With PET-OMAD-S (machine-learned potential), we obtain for InAlSb2 [R3m] (+2% biaxial strain in the (0001) plane, other dimensions held) a strain energy per atom of 9.102 meV per atom and an average in-plane normal stress (+ tensile, − compressive) of 2.113 GPa.

Calculations on gamma′-Pt3Al ((111)-plane biaxial strain: -2%) with MEAM (force field) yield a strain energy per atom of 15.00 meV per atom and an average in-plane normal stress (+ tensile, − compressive) of -8.669 GPa.

Calculations on Bi2Se2Te [R3m] (+1% biaxial strain in the (0001) plane) with r2SCAN+D3(BJ) yield a strain energy per atom of 1.514 meV per atom and an average in-plane normal stress (+ tensile, − compressive) of 0.797 GPa.

Calculations on rock-salt BaS [Fm-3m, no. 225] ((111)-plane biaxial strain: +2.4%) with PBEsol yield a strain energy per atom of 7.713 meV per atom and an average in-plane normal stress (+ tensile, − compressive) of 1.630 GPa.

With EAM (force field), we obtain for Co2NiAg3 [P3m1, no. 156] ((0001)-plane biaxial strain: +2%) a strain energy per atom of 7.898 meV per atom and an average in-plane normal stress (+ tensile, − compressive) of 4.204 GPa.

With GFN1-xTB (tight binding), we obtain for an isolated sheet of GaB3N2P2 (uniaxially strained in-plane by -2%, normal to a shortest lattice vector) a strain energy per atom of 4.080 meV per atom and an in-plane uniaxial stress (+ tensile, − compressive) of -3.197 N/m.

With r2SCAN+rVV10, we obtain for B20 RuGe [P213] (+1.5% uniaxial strain along [001]) a strain energy per atom of 1.482 meV per atom and a stress along the uniaxial loading direction (positive for tension) of 2.187 GPa.

With CHGNet 0.3.0+D3(BJ) (machine-learned potential), we obtain for ZnCdSe4 [P21/c] (+6.75% shear strain between [001] and [010]) a strain energy per atom of 1.769 meV per atom and a σ_shear of 0.327 GPa.

With r2SCAN, we obtain for KBe2BO3F2 [R-3c] (+4.5% shear strain between [11-20] and [0001]) a strain energy per atom of 1.665 meV per atom and a σ_shear of 1.015 GPa.

Calculations on SrCu2O2 [I41/amd] (+2.25% uniaxial strain along [110]) with rigid-ion Morse (force field) (remark: doubtful: it relaxed to a cell whose proportions differ from the given one's by over 8%) yield a strain energy per atom of 0.978 meV per atom and a stress along the uniaxial loading direction (positive for tension) of 1.026 GPa.

Calculations on rock-salt CdTe [Fm-3m] (+0.8% uniaxial strain along [001]) with CHGNet 0.3.0 (machine-learned potential) yield a strain energy per atom of 0.087 meV per atom and a stress along the uniaxial loading direction (positive for tension) of 0.053 GPa.

With PBEsol, we obtain for Cd4HgTe2Se3 [Cm] (+3% biaxial strain in the (100) plane, other dimensions held) a strain energy per atom of 16.02 meV per atom and an average in-plane normal stress (+ tensile, − compressive) of 2.792 GPa.

With r2SCAN+rVV10, we obtain for O1-NiO2 [P-3m1] (+2.25% shear strain between [11-20] and [1-100]) a strain energy per atom of 2.264 meV per atom and a σ_shear of 3.372 GPa.

Calculations on MgCd3Zn2Se6 [Cm, no. 8] (-1.5% biaxial (001) strain at constant perpendicular cell length) with PET-OMat-S (machine-learned potential) yield a strain energy per atom of 4.191 meV per atom and an average in-plane normal stress (+ tensile, − compressive) of -1.696 GPa.

With rigid-ion Morse (force field), we obtain for ZrTi3O8 [Pm, no. 6] (-2.4% axial strain in the [010] direction) a strain energy per atom of 6.838 meV per atom and a stress along the uniaxial loading direction (positive for tension) of -7.708 GPa.

With r2SCAN, we obtain for monoclinic BaBiO3 [C2/m, no. 12] (under uniaxial strain of +3% in the [001] direction, other dimensions fixed) a strain energy per atom of 9.486 meV per atom and a stress along the uniaxial loading direction (positive for tension) of 5.946 GPa.